Calculated properties

| compound | system | functional | remark | activation energy E_a (reference: reactants adsorbed separately) [eV] |
|---|---|---|---|---|
| reaction Rh(Me-amd)(CO)2* + O* → Rh(CH3NC(CH3)NCH2)(CO)2* + OH* on Rh(111) | Me-amd: N,N'-dimethylacetamidinate | RPBE//rev-vdW-DF2 | - | 1.35 |
| the reaction CH3C* + O* → CH2C* + OH* on Mo(111) | - | optB88-vdW//rev-vdW-DF2 | the same calculation in rev-vdW-DF2 missed its lab check | 0.97 |
| the reaction hfac* + H2O* → Hhfac* + OH* on Ru(0001) | Hhfac: hexafluoroacetylacetone (enol), hfac: hexafluoroacetylacetonate | r2SCAN+rVV10//rev-vdW-DF2 | the same calculation in rev-vdW-DF2 missed its lab check; a lower minimum lies just before the saddle | 0.14 |